According to r²SCAN+rVV10, a loss peak (mostly the antisymmetric C-H stretch of CH3 bonded to N) in the infrared difference spectrum (after less before, reacting groups only, field normal to the surface, 20 cm-1 line width) of the step O-H* + (O)2Hf(NEtMe)2* → (O)3Hf(NEtMe)* + HNEtMe (earlier: Hf(NEtMe)4 binds at O-H and loses NEtMe as HNEtMe, then the grafted group loses NEtMe as HNEtMe to another O-H) on a-SiO<sub>2</sub> surface at a coverage of 4.1 OH/nm² (1.5 nm² cell) (remark: not checked against measurements; one small patch, and a learned potential made the glass; the product may have lower forms) has a per-cell reduction in infrared intensity I<sub>IR</sub>, from peak height as a single-line equivalent of 7.5 km/mol.

According to r2SCAN meta-GGA, the 36 Zn atoms in non-crystalline In-Zn oxide of metal composition In:Zn = 1:1 (defect-free, quenched sample 7) (remark: not checked against measurements; a learned potential made the glass) has an initial-state Zn 1s XPS shift (std. dev. over atoms) of 0.22 eV, a minimum initial-state Zn 1s binding energy shift relative to the mean of -0.49 eV and a maximum initial-state Zn 1s CLS (site BE minus the atoms' mean BE) of 0.34 eV.